DFT results

Task: estimate the PBEsol ΔSCF on r²SCAN+rVV10 geometries result for a C atom (in C7H11NZr; bonded to H, 2 C and Zr; one of 5 alike) of the adsorbed product of the step O-H* + O-Zr(C5H5)(NMe2)2* → (O)2Zr(C5H5)(NMe2)* + HNMe2 (earlier: ZrCp(NMe2)3 binds at O-H and loses NMe2 as HNMe2) on amorphous SiO2 surface with OH at an areal density of 4.1 nm⁻² (coverage 0.69 per nm²) (remark: its lab check passed, but had no case like this; one small patch, and a learned potential made the glass; the surface is metastable, as it has a lower form; the product may have lower forms).
Answer: C 1s XPS binding energy referred to the vacuum level of the surface before adsorption and calibrated to a single measured peak 290.69 eV

Task: estimate the r²SCAN ΔSCF on r²SCAN+rVV10 geometries result for a C atom (bonded to 2 H and 2 C; 3.2 Å above the adsorbate-free surface's top heavy atom) of intact adsorbed butanal on TiN(100) (clean surface) (coverage 0.86 per nm²) (remark: its lab check passed, but had no case like this; the hole is probably overscreened in this small cell).
Answer: C 1s core-level binding energy (CLBE, Fermi-level reference, aligned to one measured peak) 285.19 eV

Q: What does RPBE ΔSCF on r²SCAN+rVV10 geometries give for a C atom (in C5H4; bonded to H and 2 C, and to 2 Mo of the surface; one of 2 alike) of the adsorbed product of the step C5H5* → C5H4* + H* (earlier: Cp is adsorbed alone) on uncovered (110) face of molybdenum (coverage 0.89 per nm²) (remark: its lab check passed, but had no case like this; the product may have lower forms)?
A: The C 1s core-level binding energy (CLBE, Fermi-level reference, aligned to one measured peak) is 284.66 eV.

Q: What does r²SCAN ΔSCF on r²SCAN+rVV10 geometries give for a C atom (in C2H5; bonded to 2 H and C, and to 2 Ru of the surface) of reacted EtI (split into C2H5 (on Ru) and I (on Ru)) on uncovered (0001) face of ruthenium (coverage 0.99 per nm²) (remark: its lab check passed, but had no case like this; other products may be lower)?
A: The C 1s core-level binding energy (CLBE, Fermi-level reference, aligned to one measured peak) is 283.95 eV.

Q: What does HSE06 ΔSCF on r²SCAN+rVV10 geometries give for a C atom (in C2H6Al; bonded to 3 H and Al; one of 2 alike) of reacted AlMe3 (split into C2H6AlF (with F from the slab, on F) and CH3 (on Si)) on (2×1)-reconstructed Si(100) surface with each dimer atom capped by one F (coverage 0.85 per nm²) (remark: its lab check passed, but had no case like this; other products may be lower)?
A: The C 1s XPS binding energy referred to the vacuum level of the surface before adsorption and calibrated to a single measured peak is 289.01 eV.

Task: estimate the r²SCAN ΔSCF on r²SCAN+rVV10 geometries result for a C atom (bonded to 3 H and Si; one of 3 alike) of gaseous (hexafluoroacetylacetonato)(vinyltrimethylsilane)copper (Cu(hfac)(vtms)) (isolated molecule) (remark: its lab check passed, but lacked some of these elements).
Answer: EB(C 1s) (E_vac = 0, calibrated to one experimental line) 289.91 eV, C 1s binding energy shift relative to C bonded to 4 H in gas-phase CH4 -0.93 eV, initial-state contribution to the C 1s core-level shift relative to C bonded to 4 H in gas-phase CH4 0.12 eV and final-state term of ΔBE(C 1s) vs. gas-phase CH4 (reference C bonded to 4 H) -1.05 eV

Task: estimate the RPBE ΔSCF on r²SCAN+rVV10 geometries result for a C atom (bonded to 3 F and C; C-F 1.34 to 1.35 Å, C-C 1.51 Å) of intact adsorbed hexafluoroacetylacetone (enol) on bare Rh(111) (coverage 1.01 per nm²) (remark: its lab check passed, but had no case like this).
Answer: C 1s core-level binding energy (CLBE, Fermi-level reference, aligned to one measured peak) 291.32 eV

Q: What does r²SCAN ΔSCF on r²SCAN+rVV10 geometries give for a C atom (bonded to 3 H and Al) of gaseous dichloro(methyl)aluminium (AlMeCl2) (isolated molecule) (remark: its lab check passed, but lacked some of these elements)?
A: The EB(C 1s) (E_vac = 0, calibrated to one experimental line) is 290.37 eV, the C 1s binding energy shift relative to C bonded to 4 H in gas-phase CH4 is -0.47 eV, the initial-state contribution to the C 1s core-level shift relative to C bonded to 4 H in gas-phase CH4 is 0.42 eV and the final-state term of ΔBE(C 1s) vs. gas-phase CH4 (reference C bonded to 4 H) is -0.89 eV.

Q: What does HSE06 ΔSCF on r²SCAN+rVV10 geometries give for a C atom (in C4H10Al; bonded to 3 H and C; one of 2 alike) of the adsorbed product of the step O-H* + AlEt3 → O-AlEt2* + C2H6 on hydroxylated monoclinic HfO2(-111), with 2.3 terminal OH and 2.3 bridging OH per nm² (coverage 0.76 per nm²) (remark: its lab check passed, but had no case like this; the product may have lower forms)?
A: The C 1s XPS binding energy referred to the vacuum level of the surface before adsorption and calibrated to a single measured peak is 289.57 eV.

Task: estimate the PBEsol ΔSCF on r²SCAN+rVV10 geometries result for a C atom (in C2H6N; bonded to 3 H and N; one of 2 alike) of the adsorbed product of the step SiMe3(NMe2) → SiMe3* + NMe2* on Al2O3(0001) (α phase, clean surface) (coverage 0.73 per nm²) (remark: its lab check passed, but had no case like this; the product may have lower forms).
Answer: C 1s XPS binding energy referred to the vacuum level of the surface before adsorption and calibrated to a single measured peak 289.31 eV

Q: What does r²SCAN ΔSCF on r²SCAN+rVV10 geometries give for a C atom (bonded to 2 O and C, and to W of the surface) of intact adsorbed acetic acid on uncovered (110) face of tungsten (coverage 0.88 per nm²) (remark: its lab check passed, but had no case like this; at best metastable, as a reacted form is lower)?
A: The C 1s core-level binding energy (CLBE, Fermi-level reference, aligned to one measured peak) is 286.50 eV.

Task: estimate the HSE06 ΔSCF on r²SCAN+rVV10 geometries result for a C atom (in C5HF6O2; bonded to O and 2 C; one of 2 alike) of reacted hexafluoroacetylacetone (enol) (split into C5HF6O2 (on Ga) and H (on O)) on amorphous InGaZnO4 with 6.9 OH per nm² (coverage 0.86 per nm²) (remark: its lab check passed, but had no case like this; one small patch, and a learned potential made the glass; the surface is metastable, as it has a lower form; other products may be lower; less sure, as electrons probably drifted into a level that the hole pulls down).
Answer: C 1s XPS binding energy referred to the vacuum level of the surface before adsorption and calibrated to a single measured peak 292.85 eV

Q: What does RPBE ΔSCF on r²SCAN+rVV10 geometries give for a C atom (bonded to 3 H and C; C-C 1.53 Å) of intact adsorbed AlEt3 on uncovered (111) face of iridium (coverage 0.98 per nm²) (remark: its lab check passed, but had no case like this; partly dissociated, with a bond stretched by over 18%)?
A: The C 1s core-level binding energy (CLBE, Fermi-level reference, aligned to one measured peak) is 284.13 eV.

Task: estimate the RPBE ΔSCF on r²SCAN+rVV10 geometries result for a C atom (bonded to H, 2 C and Ru, and to Ti of the surface; C-C 1.44 Å, C-Ru 2.22 Å, C-surface Ti 2.52 Å) of intact adsorbed RuCp2 on bare C54-TiSi2(001) (coverage 0.64 per nm²) (remark: its lab check passed, but had no case like this; the thin slab distorts; the surface is metastable, as it has a lower form; partly dissociated, with a bond stretched by over 18%).
Answer: C 1s core-level binding energy (CLBE, Fermi-level reference, aligned to one measured peak) 285.12 eV

Q: What does r²SCAN ΔSCF on r²SCAN+rVV10 geometries give for a C atom (in C12H27HfO3; bonded to 3 H and C; one of 9 alike) of the adsorbed product of the step N-H* + Hf(OtBu)4 → N-Hf(OtBu)3* + tBuOH on β-Si3N4(0001) termination carrying 6.0 NH2 + 6.0 NH per nm² (coverage 0.67 per nm²) (remark: its lab check passed, but had no case like this; the product may have lower forms)?
A: The C 1s XPS binding energy referred to the vacuum level of the surface before adsorption and calibrated to a single measured peak is 288.95 eV.

Task: estimate the HSE06 ΔSCF on r²SCAN+rVV10 geometries result for a C atom (bonded to 2 H, C and S) of intact adsorbed EtSH on OH-terminated m-ZrO2(-111) (4.5 bridging OH nm⁻²) (coverage 0.75 per nm²) (remark: its lab check passed, but had no case like this; at best metastable, as a reacted form is lower).
Answer: C 1s XPS binding energy referred to the vacuum level of the surface before adsorption and calibrated to a single measured peak 290.47 eV